We ran DFT (r2SCAN) on CsBrF2 (space group R-3m) (remark: doubtful) and found that its direction-averaged hole mass mh (harmonic mean) is 3.553 m0.
When rhombohedral Sb (space group R-3m) (applied [11-20]–[0001] shear of +1.5%) is calculated with PET-OMat-S+D3(BJ) (machine-learned potential), the strain energy is 0.694 meV/atom and the shearing stress is 0.482 GPa.